{"compound": "AuAgSn", "space_group": "P4/nmm, No. 129", "method": "DFT (PBEsol)", "bulk modulus B [GPa]": 98}
{"compound": "Zr₂CO", "space_group": "P4mm, No. 99", "method": "DFT (PBEsol)", "bulk modulus B [GPa]": 225}
{"compound": "Ba₂NiZn", "space_group": "R3m, No. 160", "method": "DFT (PBEsol)", "bulk modulus B [GPa]": 18}
{"compound": "Sc₂RhZn", "space_group": "P4/mmm, No. 123", "method": "hybrid DFT (HSE06)", "bulk modulus B [GPa]": 105}